Simulation summary

When an O atom (bonded to 4 In; 2.12 Å from the defect) at an O vacancy holding two H (charge +2; as one H on metal and a hydroxyl; the missing O was bonded to 3 In and 1 Zn; nearest metals In at 2.1 Å, In at 2.1 Å, In at 2.6 Å, Zn at 2.9 Å and In at 3.2 Å) in amorphous InZnO_x (In/Zn = 2/1) is calculated with r2SCAN (remark: not checked against measurements; a learned potential made the glass; without the cell's charged background, about 0.2 eV higher per unit of positive charge; with the core hole its sign may differ), the initial-state O 1s core-level binding energy shift relative to the O average in the defect-free film is 0.17 eV and the O 1s binding energy shift in the initial-state approximation, relative to the same atom without the defect is 0.39 eV.

We ran optB86b-vdW on r2SCAN geometries on gallium diffusion via vacancies in iridium monosilicide (Pnma) (Si-substitutional, in a pair with V_Si, axes chosen so that c > a > b) (remark: the same calculation in r2SCAN missed its lab check) and found that its diffusion activation energy at constant vacancy concentration is 1.01 eV.

When an O atom (bonded to 1 In, 1 Ga and 1 Zn; 2.56 Å from the defect) at interstitial H (charge +1; as a hydroxyl; nearest metals Zn at 2.5 Å, Ga at 2.6 Å, In at 2.6 Å, In at 2.7 Å and In at 2.7 Å) in amorphous indium gallium zinc oxide with an atomic ratio of In:Ga:Zn = 2:3:1 is calculated with r2SCAN (remark: such values missed their lab check; a learned potential made the glass), the NQCC C_Q for ¹⁷O is 5.19 MHz and the quadrupolar asymmetry is 0.41.

We ran PBE0-D3(BJ) on r2SCAN+rVV10 geometries on the reaction Ga-O + HBr → Ga-Br + H-O of one molecule with one Ga-O bond in amorphous InGaZnO4 (at one 1.89 Å bond picked as typical, with the attacked Ga bonded to 5 O, and the leaving O to 2 Ga, 1 Zn and 1 In at angles of 97°, 99° and 136° to the bond) (remark: a learned potential made the glass) and found that its calculated supercell bandgap at the Γ point prior to insertion of the molecule is 3.24 eV.

When a Zn atom (neighbours O at 1.95, 1.99 and 2.19 Å; H at 1.57 Å; nearest metal Ga at 2.84 Å; 1.57 Å from the defect) at an O vacancy holding one H (charge -1; as H on metal; the missing O was bonded to 2 Ga and 1 Zn; nearest metals Ga at 1.5 Å, Ga at 1.6 Å, Zn at 2.0 Å, Ga at 3.5 Å and Zn at 3.5 Å) in amorphous indium gallium zinc oxide with an atomic ratio of In:Ga:Zn = 1:3:2 is calculated with HSE06 on r2SCAN geometries (remark: such values missed their lab check; a learned potential made the glass; metals trap two of the electrons, and in HSE06 such forms are almost never as stable as charge +1), the ⁶⁷Zn quadrupole coupling constant (C_Q) is 30.2 MHz and the quadrupolar asymmetry is 0.87.

We ran r2SCAN+rVV10 on (0001)-oriented wurtzite Al0.67Sc0.33N between shorted (111)-oriented platinum electrodes (8 cation planes thick, ordered alloy with zigzag chains of the rarer cation, fcc Pt strained to fit the film, single domain, with 1/3 O added for each outermost cation at its top interface, polarized toward the top interface, planes counted from the interface that the polarization points away from) (remark: not checked against measurements; an interface reacted) and found that its out-of-plane polar cation–anion displacement in cation layer 7 is 0.46 angstrom and its out-of-plane polar cation–anion displacement in cation layer 8 is -0.11 angstrom.

When phosphorus interstitial migration in tantalum (Im-3m) (P2 atmosphere at 1 bar, treated as a dilute solid solution with no compound precipitation) is calculated with r2SCAN+rVV10 + harmonic transition-state theory on rescaled r2SCAN geometries and vibrations (remark: not checked against measurements; beyond the dilute limit, so only a formal value), the log10 permeability in atoms/(m·s) at 100 °C is 17.6, the log10 permeability in atoms/(m·s) at 400 °C is 17.8 and the log10 permeability in atoms/(m·s) at 800 °C is 18.0.

When a C atom (bonded to 3 H and N; one of 8 alike) of intact adsorbed Ti(NMe2)4 on bare W(110) surface (coverage = 0.88/nm2) is calculated with PBEsol ΔSCF on r2SCAN+rVV10 geometries (remark: not checked against measurements; at best metastable, as a reacted form is lower; the hole is probably overscreened in this small cell; a charge-transfer final state, so the main line may lie higher), the core-level C 1s binding-energy shift (relative to C bonded to 3 H and N in gaseous Ti(NMe2)4, a mean over 8 such atoms, after adding the adsorbate-free surface's work function) is 0.22 eV.

When aqueous H2O2 oxidation, with HF participating, of the Si–Ge bond in a cluster mimicking SiGe (Si(OH)3-GeH3) (3 more explicit waters, c(etchant) = 1 mol/L, etchant preassembled, oxidation in multiple steps) is calculated with ωB97M-V/C-PCM//B3LYP-D4 (remark: this method missed its lab check; the change with temperature is unreliable; ωB97M-V's barriers for Ge and SiGe are far above those from measured etch rates), the log10 of the reaction rate per bond in 1/s from the Eyring equation at 80 °C with the preassociated etchant complex at 1 M is -4.3.

When (111) cleavage through a layer of substitutional Mn on Cu sites in copper (Fm-3m) (Mn areal density 9.04 nm⁻², i.e. 1 per 2 in-plane primitive cells, uncharged cell, interlayer spacing 2.06 Å at the cut) is calculated with PBEsol on rescaled r2SCAN geometries (remark: the same calculation in r2SCAN missed its lab check), the change in relaxed ideal work of fracture per Mn atom (energy at the new surface minus that in the bulk, negative if embrittling) is 0.12 eV and the relative change in relaxed cleavage energy compared with the pristine crystal is 5.2 %.

We ran LAK on r2SCAN geometries on an In atom (bonded to 6 O; 3.02 Å from the defect) at an O vacancy holding one H (charge -1; as H on metal; the missing O was bonded to 2 In and 1 Ga; nearest metals Ga at 1.5 Å, In at 2.0 Å, In at 2.6 Å, In at 3.2 Å and Ga at 3.2 Å) in amorphous InGaO_x (In/Ga = 2/1) (remark: such values missed their lab check, which had only other elements; a learned potential made the glass; it may ionize in a larger cell; metals trap two of the electrons, and in HSE06 such forms are almost never as stable as charge +1) and found that its indium-115 quadrupolar coupling C_Q is 230 MHz.

We ran r2SCAN on potassium incorporated on the tin sublattice in alpha-tin monoxide (P4/nmm) (net charge -1 e) and found that its O Bader charge averaged over 4 atoms located 2.6 Å from the center of the defect is -1.31 e, its Sn Bader charge averaged over 4 atoms located 3.6 Å from the center of the defect is 1.30 e, its Sn Bader charge averaged over 4 atoms located 3.7 Å from the center of the defect is 1.32 e and its Sn Bader charge averaged over 3 atoms located 3.8 Å from the center of the defect is 1.31 e.

When gaseous ScCp2(SH)⁺ (doublet, cation of: bis(cyclopentadienyl)(sulfanyl)scandium) is calculated with ωB97X-D3(BJ), the highest Hirshfeld spin population on one cyclopentadienyl ligand is 0.28 and the Hirshfeld spin population on the sulphanyl ligand is 0.67.

When (0001) cleavage through a layer of substitutional Sn on Ru sites in ruthenium (P6_3/mmc) (Sn areal density 3.95 nm⁻², i.e. 1 per 4 in-plane primitive cells, uncharged cell, interlayer spacing 2.13 Å at the cut) is calculated with r2SCAN+rVV10 on r2SCAN geometries (remark: not checked against measurements; r2SCAN probably overstates the clean faces' magnetism), the relaxed W_sep (total for the two surfaces) is 5.07 J/m^2.

When lanthanum incorporated on the zirconium sublattice adjacent to titanium incorporated on the zirconium sublattice in monoclinic zirconia (charge 0, spin 1/2, about C1 symmetry, nucleus: O with 3 Zr at 2.05 to 2.18 Å, 2.71 Å from the atom with the most spin) is calculated with r2SCAN on HSE06 geometries (remark: a lower, rearranged state exists; in a test radical the isotropic part was over 25% off the all-electron value), the ¹⁷O hyperfine coupling (A_xx + A_yy + A_zz)/3 is -4.39 MHz and the ¹⁷O anisotropic HFCC A_aniso (A∥ = A_iso + 2A_aniso) is -4.49 MHz.

We ran PBEsol ΔSCF on r2SCAN+rVV10 geometries on an O atom (bonded to O and In of the surface) of adsorbed atomic O on adsorbate-free In2O3(111) in the bixbyite structure (coverage = 0.56/nm2) (remark: a bond of the surface opens) and found that its E_B(O 1s) (adsorbate-free surface E_vac = 0, calibrated to one experimental line) is 535.90 eV and its O 1s BE shift from the substrate signal is 0.79 eV.

We ran LAK on r2SCAN geometries on an O atom (bonded to 2 In and 1 Ga; 2.78 Å from the defect) at an O vacancy holding one H (charge +1; as H on metal; the missing O was bonded to 1 In and 2 Ga; nearest metals Ga at 1.7 Å, Ga at 2.1 Å, In at 2.5 Å, Ga at 3.0 Å and Zn at 3.6 Å) in amorphous indium gallium zinc oxide with an atomic ratio of In:Ga:Zn = 3:2:1 (remark: such values missed their lab check; a learned potential made the glass) and found that its NQCC C_Q for ¹⁷O is 5.13 MHz.

We ran rev-vdW-DF2 with HSE06 band edges on argon at an interstitial site in c-boron arsenide (Δμ_i = 0 for all elements, relative to the elemental phases) (remark: a lower state may be missing; not converged with the cell's size; not checked against measurements) and found that its defect formation energy with E_F halfway between the VBM and CBM is 10.62 eV and its favored charge state for the Fermi level at the gap center is 0.00 e.

When an interstitial Rh atom in organosilicate glass (SiCOH) with 25% CH2 bridges (E_F = E_CBM − E_g/2) is calculated with DD-PBE0 on r2SCAN geometries (remark: not checked against measurements; the glass is a bond-switching model), the lowest-energy charge state is 0.00 e.

When iodine at an interstitial site in platinum (Fm-3m) (HI and H2 partial pressures of 1 bar each, compound formation neglected) is calculated with r2SCAN+rVV10 on rescaled r2SCAN geometries (remark: not checked against measurements; run without spin, though r2SCAN would give the crystal moments; the small cell strains the interstitial, raising its energy), the common logarithm of the equilibrium I-to-host atom ratio in solid solution at 100 °C is -107.4, the common logarithm of the equilibrium I-to-host atom ratio in solid solution at 400 °C is -61.6 and the common logarithm of the equilibrium I-to-host atom ratio in solid solution at 800 °C is -40.3.

When polar orthorhombic (Pca21) HfO2 with Al on 9.38% of the cation sites and V on 9.38% of the cation sites (fully relaxed Hf26Al3V3O64 supercell, one special quasi-random structure) is calculated with r2SCAN+rVV10, the mean BEC of Al is 3.37 e, the mean BEC of Hf is 5.26 e, the mean BEC of V is 5.48 e and the mean BEC of O is -2.55 e.

We ran rev-vdW-DF2 on CHCHCCHCCH on Ir(100) and found that its Bader charge on the adsorbate (net) is -0.80 e, its Δφ on adsorption at 1.19 nm² per adsorbate is -0.79 eV and its largest harmonic frequency of the adsorbed species is 3004 cm-1.

When substitutional N on an O site near the amorphous Al2O3/amorphous In3GaZn2O8 interface (z = 6.9 Å into a-In3GaZn2O8 (z = 0 at interface 1), bonding neighbors: 1 Ga, 1 In, 2 Zn) is calculated with HISS (remark: one site in one model; includes a wider rearrangement of the stack; not converged with the cell's size; the same calculation in HSE06 missed its lab check), the thermodynamic charge-state transition energy (+5/+3) measured from the valence band top of amorphous In3GaZn2O8 is 2.04 eV.

When bismuth incorporated on the cadmium sublattice in cadmium telluride is calculated with r2SCAN+rVV10, the shortest Bi–Te bond length, q = 0 is 2.98 angstrom and the distance of the Bi atom from the lattice site, charge 0 is 0.96 angstrom.